Simulation summary

[r2SCAN meta-GGA] Nb2O3 (diniobium trioxide) (Pbcn): calculated band gap = 0.00 eV
[r²SCAN+U] RuV2O6 (P21/c): net magnetic moment = 0.00 μB/atom
[r2SCAN meta-GGA] Be1 Mn7 Zr4 (P-3m1): volume = 16.2 Å³/atom
[r2SCAN meta-GGA] Al1 Be1 In1 N4 Si1 (Pc), (210) surface plane: surface energy = 2.08 J/m2
[r2SCAN meta-GGA] Li2BaGe (Pmmn): density = 3.70 g/cm³, energy above competing phases = -23 meV/atom, cohesive energy = 2.74 eV/atom, states at Fermi level = 0.08 per eV per atom
[r2SCAN meta-GGA] ordered Sn0.5Ge0.5 (R-3m): formation energy = 0.03 eV/atom
[r²SCAN+rVV10] Bi2AlO5 (Cc): density = 8.51 g/cm³, energy above competing phases = 75 meV/atom, cohesive energy = 4.74 eV/atom
[r²SCAN+rVV10] chalcopyrite lithium selenoindate (I-42d): density = 4.49 g/cm³, energy above competing phases = -55 meV/atom, cohesive energy = 3.44 eV/atom; vs experimental value: LiInSe2 (orthorhombic, Pna21): density 4.47 g/cm³
[r2SCAN meta-GGA] O1 Zr3 (R-3c), (11-23) surface plane: work function = 3.68 eV
[r²SCAN+U] Cr2 O5 V1 (P21/c): largest atomic moment = 2.36 μB, magnetisation = 0.00 T, lead of parallel spins over the best other order = -38 meV per magnetic atom
[r²SCAN+rVV10] As2 In4 S3 (Cc): density = 4.72 g/cm³, energy above competing phases = 54 meV/atom, cohesive energy = 3.42 eV/atom
[vdW-DF3-opt2] Ge2 Sb1 Te2 (R-3m): volume = 28.3 Å³/atom
[HSE06 with spin-orbit coupling] Fr4Sr3CaBi4 (Pm): excess of the least direct gap over the band gap by HSE06 with spin-orbit coupling = 0.00 eV, narrowing of HSE06's band gap by spin-orbit coupling = 0.44 eV
[r2SCAN meta-GGA] Cu1 O5 Y3 (P63/mmc): net magnetic moment = 0.00 μB/atom
[r²SCAN+rVV10] K3 Sb2 Sm1 (Ia-3): density = 3.51 g/cm³, energy above competing phases = 57 meV/atom
[r2SCAN meta-GGA] As3 Cu1 K1 Mn3 (P4/nmm): formation energy = -0.47 eV/atom